Calculated properties

r²SCAN gives Cu incorporated on the Zn sublattice (Cu_Zn) in Al2ZnHf (space group P4/mmm) (1-in-8 replacement) an a-axis length of 4.043 Å, a cell length c of 3.983 Å, an average bond length at the dopant site (12 nearest neighbors) of 2.818 Å and a per-atom volume change ΔV/V0 of -0.420 %.

GGA-PBEsol gives W2B3 (space group Imm2) a density of states N(E) averaged over approximately EF ± 0.4 eV of 0.267 states/eV per atom.